Calculated properties

- ZnTiSb2O6 [P1]: r²SCAN+rVV10 net magnetic moment μ 0.00 μ_B/atom
- CrIrSi2 [Pna2_1]: r²SCAN (remark: the magnetic order is undecided) maximum on-site magnetic moment 2.42 Bohr magnetons, μ_0M_s 0.00 T, Fermi-level spin polarization magnitude 0.00 %, min(E_non-FM) − E_FM -3 meV per magnetic atom
- ZnScInSe4 [R3m]: r²SCAN+rVV10 formation energy from the elements -1.12 eV atom⁻¹
- Sr2IrSiSe6 [P-1]: r²SCAN theoretical density 5.44 g/cm^3, energy relative to the most stable decomposition products 60 meV/atom, cohesive energy 4.25 eV atom⁻¹
- DyV8O12 [Imm2]: r²SCAN+U compression modulus 186 GPa
- SrCa2BiN3 [C2/m]: r²SCAN theoretical density 4.69 g/cm^3, energy relative to the most stable decomposition products 37 meV/atom, cohesive energy 4.06 eV atom⁻¹, Fermi-level density of states 0.22 per eV per atom
- V6RuTl [Pm-3], double counting: fixed, bands: r2scan, kelvin: 600: r²SCAN+DMFT at 600 K with a fixed double counting, paramagnetic PM-state E_gap (DMFT) 0.0 eV, mass renormalisation factor within DMFT 1.30, coefficient of the T-linear electronic heat capacity per formula unit in DMFT 23.4 mJ/(mol K²), largest screened local moment along one axis from paramagnetic DMFT 0.19 Bohr magnetons, largest single-axis instantaneous local moment from dynamical mean-field theory 1.86 Bohr magnetons
- NaIrO2 [R-3m]: r²SCANh V/N 11.0 Å³ per atom
- Bi2SO5 [P1]: r²SCAN+rVV10 V/N 14.4 Å³ per atom
- delafossite CuScO2 [R-3m]: r²SCANh formation energy from the elements -2.64 eV atom⁻¹
- Ti3SiO6 [P-1]: r²SCAN+U maximum on-site magnetic moment 0.72 Bohr magnetons, μ_0M_s 0.00 T, min(E_non-FM) − E_FM -8 meV per magnetic atom
- W2Al4Si(11-1) surface [P2/m]: r²SCAN vacuum work function 4.25 eV
- Be2SiON2 [I-4m2]: r²SCAN V/N 7.8 Å³ per atom
- Zn2BeWN4(123) surface [I-4]: r²SCAN (remark: may be polar) surface formation energy 1.76 J/m²
- Ta2Co3Ge [P6_3/mmc], double counting: fixed, bands: pbesol, kelvin: 600: PBEsol+DMFT at 600 K with a fixed double counting, paramagnetic PM-state E_gap (DMFT) 0.0 eV, mass renormalisation factor within DMFT 1.23, coefficient of the T-linear electronic heat capacity per formula unit in DMFT 18.0 mJ/(mol K²), largest screened local moment along one axis from paramagnetic DMFT 0.16 Bohr magnetons, largest single-axis instantaneous local moment from dynamical mean-field theory 1.46 Bohr magnetons
- InGa2Ge3 [P-3m1]: r²SCAN net magnetic moment μ 0.00 μ_B/atom
- CoGa2TiO6 [Ibca]: r²SCAN+U maximum on-site magnetic moment 2.55 Bohr magnetons, μ_0M_s 0.00 T, min(E_non-FM) − E_FM -3.4 meV per magnetic atom
- Co3AlTiO8(10-14) surface [R-3m], spin-restricted: r²SCAN surface formation energy 1.59 J/m²
- CsLiCo2Si4O10F2 [C2/m]: r²SCAN+U+rVV10 compression modulus 71 GPa
- La2Sn2O5 [P21/m]: r²SCAN+rVV10 formation energy from the elements -2.63 eV atom⁻¹
- Cu2Zn2O3 [P63/mmc]: r²SCAN theoretical density 7.24 g/cm^3, energy relative to the most stable decomposition products 204 meV/atom, cohesive energy 3.70 eV atom⁻¹, Fermi-level density of states 0.41 per eV per atom
- Li6BeI8(211) surface [Fm-3m]: r²SCAN (remark: perhaps lowered by a distortion) surface formation energy 0.07 J/m²
- TiO2 [C2]: r²SCAN modulus of elasticity in shear 28 GPa, Young modulus 73 GPa; vs experiment: TiO2 (P42/mnm): Young's modulus = 284.2 GPa (density 4250 kg/m3, read from graph); TiO2 (phase not stated): shear modulus = 112 GPa (298 K, isotropic average from single-crystal elastic constants)
- AuAl [P212121]: r²SCAN theoretical density 10.78 g/cm^3, energy relative to the most stable decomposition products 32 meV/atom, cohesive energy 3.88 eV atom⁻¹, Fermi-level density of states 0.22 per eV per atom; vs experiment: AuAl (distorted MnP (B31) type, P21/m): density = 11 g/cm³ (X-ray density, Guinier X-ray diffraction)